DFT results

[MS-PBEl] Ba3CaRu4O12 (Amm2) (remark: doubtful: it includes the strain energy of another functional's geometry): ΔE_mix vs. Pnma CaRuO3 and Pnma BaRuO3 = 14.83 meV per atom
[DFT (r2SCAN)] BaCa3Ru4O12 (Pm) (remark: doubtful: it includes the strain energy of another functional's geometry): ΔE_mix vs. Pnma CaRuO3 and Pnma BaRuO3 = -12.65 meV per atom